DFT results

We ran LDA on r2SCAN+rVV10 geometries on a shorted capacitor of polar (Pca21) Hf0.5Zr0.5O2 (111) between Pt(111) electrodes (6 cation planes thick, ordered alloy, fcc Pt strained to fit the film, abrupt single-domain model, polarization counted from cubic fluorite, with Y in place of all the outermost cations and 1/2 O removed for each outermost cation at its top interface, polarized toward the top interface) (remark: not checked against measurements; an electrode reconstructed; an electrode reconstructed in the reference capacitor) and found that its shift of the top interface's electron barrier from the stoichiometric interface's is 0.28 eV.
When a shorted capacitor of tetragonal (P4mm) PbTiO3 (001) between Pt(001) electrodes (17 cation planes thick, ending in TiO2, fcc Pt strained to fit the film, abrupt single-domain model, with Al in place of all the outermost cations at its top interface, polarized toward the top interface, reached by spontaneous reversal from the opposite polarity) is calculated with PBEsol on r2SCAN+rVV10 geometries (remark: not checked against measurements; carriers spilled into the film in r2SCAN+rVV10, so barriers and fields reflect a pinned band edge, not the interface), the shift of the top interface's electron barrier from the stoichiometric interface's (with the stoichiometric capacitor polarized the opposite way) is -0.77 eV.